{"formula": "monoclinic Ca₂AuAl", "sg": "P2₁/m", "xc": "r2SCAN", "real part of the dielectric constant at a wavelength of 633 nm": -8.9, "imaginary relative permittivity (2nk) at 633 nm": 8.6}
{"formula": "tetragonal MnIrPtGa", "sg": "I4̄m2", "xc": "r2SCAN", "real part of the dielectric constant at a wavelength of 633 nm": 12, "imaginary relative permittivity (2nk) at 633 nm": 29}
{"formula": "tetragonal Hf₂CrZn", "sg": "P4/mmm", "xc": "r2SCAN", "real part of the dielectric constant at a wavelength of 633 nm": 8.5, "imaginary relative permittivity (2nk) at 633 nm": 22}
{"formula": "Zr12RhIn3", "sg": "P4/mmm", "xc": "r2SCAN", "real part of the dielectric constant at a wavelength of 633 nm": -5.4, "imaginary relative permittivity (2nk) at 633 nm": 23}
{"formula": "tetragonal Ti₅SiB₂", "sg": "I4/mcm", "xc": "r2SCAN", "real part of the dielectric constant at a wavelength of 633 nm": 4.0, "imaginary relative permittivity (2nk) at 633 nm": 21}
{"formula": "orthorhombic Y₂Co₂SnC", "sg": "Immm", "xc": "r2SCAN", "real part of the dielectric constant at a wavelength of 633 nm": 0.32, "imaginary relative permittivity (2nk) at 633 nm": 17}
{"formula": "cubic CaPdAgIn", "sg": "F4̄3m", "xc": "r2SCAN", "real part of the dielectric constant at a wavelength of 633 nm": -14, "imaginary relative permittivity (2nk) at 633 nm": 5.2}
{"formula": "tetragonal BaMgAu₂Al", "sg": "I4̄m2", "xc": "r2SCAN", "real part of the dielectric constant at a wavelength of 633 nm": -14, "imaginary relative permittivity (2nk) at 633 nm": 16}
{"formula": "orthorhombic Y₂RuZn₂", "sg": "Immm", "xc": "r2SCAN", "real part of the dielectric constant at a wavelength of 633 nm": 0.49, "imaginary relative permittivity (2nk) at 633 nm": 16}
{"formula": "Zr2Co2Pt", "sg": "P4/mbm", "xc": "r2SCAN", "real part of the dielectric constant at a wavelength of 633 nm": 0.07, "imaginary relative permittivity (2nk) at 633 nm": 24}
{"formula": "SmPdHg", "sg": "P-62m", "xc": "r2SCAN", "real part of the dielectric constant at a wavelength of 633 nm": -1.7, "imaginary relative permittivity (2nk) at 633 nm": 15}
{"formula": "tetragonal La₂MgCoTe", "sg": "P4/mmm", "xc": "r²SCAN+rVV10", "real part of the dielectric constant at a wavelength of 633 nm": 2.9, "imaginary relative permittivity (2nk) at 633 nm": 9.5}